Calculated properties

- NaMoF$_6$ [#225], (001) face, 4.2-Å-thick slab: r2SCAN E$_{vac}$ − E$_{VBM}$ 5.93 eV
- CoNiCu$_4$ [#8], (010) face, 6.1-Å-thick slab: HSE06 magnetic moment per atom 0.47 μ_B/atom
- GaAl$_6$As$_7$ [#119], neutral As monovacancy (V$_{As}$) (site 1 of 4), cell size N$_{atoms}$ = 28: r2SCAN average displacement of first-nearest-neighbor atoms away from the defect site -0.161 Å, largest displacement magnitude among host-lattice atoms 0.863 Å
- MnNiF$_6$ [#148], (11-20) face, 12.4-Å-thick slab: PBEsol maximum spin magnetic moment on a single atom 2.657 μB